Calculated properties

copper(II) tantalate in Imm2 | HSE06 hybrid DFT | volume 12.1 Å³ per atom
CdHg4STe4 in Imm2 | r2SCAN meta-GGA | volume 33.3 Å³ per atom